When BaTlSb (space group P63mc) is calculated with WC (remark: doubtful: it includes the strain energy of another functional's geometry), the formation enthalpy is -0.7 eV/atom.
We ran LDA on a 2D slab of Pt$_{3}$MnO$_{8}$ (space group R$\bar{3}$m, #166) (1-layer slab) (remark: not the ground state) and found that its formation enthalpy is -1.0 eV/atom.